First-principles data

aqueous [Ta(C5HF6O2)(OH)4] (distorted octahedral, singlet, ligand bound by 2 carbonyl O; ligand, in any protonation state: hexafluoroacetylacetonate) was studied in ωB97M-V/SMD//B3LYP-D4 with no outer waters, where its Wiberg bond order from Ta to the ligand's carbonyl O equals 0.35, its Ta–OH Wiberg bond index (min) equals 0.92 and its max Wiberg BO for Ta–hydroxo bonds equals 0.94.